First-principles data

[transition-state theory on r²SCAN+rVV10] amorphous SiO₂ with a methylated surface, used as a model of SiOCH, having 2.8 Si-CH₃ and 1.4 OH per square nanometer, bis(2,4-dimethylpentadienyl)ruthenium adsorbed on a full inhibitor layer of acetic acid (bound by AcOH + OH* → C2H3O2* + H2O; 0.7 per nm²), 1.45 nm² supercell (remark: not checked against measurements; one patch of a glass that a learned potential made; the slab may have a lower form; with estimated vibrations): log10 of the rate constant of molecular desorption in s⁻¹ (150 °C) = 12.9